Calculated properties

Q: What does rev-vdW-DF2 give for the sublimation of 2 ZnCl2(s) to Zn2Cl4(g) (framework structure, space group P21/c, 12 formula units per primitive cell) (remark: this method missed its lab check on differences between like compounds; this functional's sublimation energies depend on the pseudopotentials)?
A: The E_sub (no ZPE or thermal corrections) is 189.2 kJ mol⁻¹ and the subl. enthalpy (298 K) is 184.3 kJ mol⁻¹.

Q: What does r2SCAN+rVV10//rev-vdW-DF2 give for solid C2H6Cl3NOSi (SMILES CN(C)O[Si](Cl)(Cl)Cl) (molecular crystal, space group P21/c, 8 formula units per primitive cell) (remark: the same calculation in rev-vdW-DF2 missed its lab check on differences between like compounds)?
A: The E_sub (no ZPE or thermal corrections) is 67.7 kJ mol⁻¹ and the Δ_subH at 298 K (approximated by static Δ_subE − 2RT) is 62.7 kJ mol⁻¹.

Task: estimate the rev-vdW-DF2 result for solid Hf(C5Me5)(CH6B)3 (CH6B has SMILES [BH3-]C) (molecular crystal, space group P43, 4 formula units per primitive cell, hypothetical packing copied from the Zr analogue) (remark: this method missed its lab check on differences between like compounds; this functional's sublimation energies depend on the pseudopotentials).
Answer: E_sub (no ZPE or thermal corrections) 118.4 kJ mol⁻¹, Δ_subH at 298 K (approximated by static Δ_subE − 2RT) 113.5 kJ mol⁻¹, energy required to separate the crystal into isolated molecules frozen at their crystal geometry 120.9 kJ mol⁻¹ and negative of the monomer deformation energy in the crystal (−E_def) -2.5 kJ mol⁻¹

Task: estimate the PBE0-D4//rev-vdW-DF2 result for solid Hf(C15H27NSi)(C5H5)(Me) (C15H27NSi has SMILES Cc1c(C)c(C)[c-]([Si](C)(C)[N-]C(C)(C)C)c1C) (molecular crystal, space group Pna21, 4 formula units per primitive cell, hypothetical packing copied from the Zr analogue, an ordered model of a disordered crystal) (remark: the same calculation in rev-vdW-DF2 missed its lab check on differences between like compounds).
Answer: E_sub (no ZPE or thermal corrections) 102.8 kJ mol⁻¹, Δ_subH at 298 K (approximated by static Δ_subE − 2RT) 97.8 kJ mol⁻¹ and ΔE_disp (D4 part of the static sublimation energy) 119.3 kJ mol⁻¹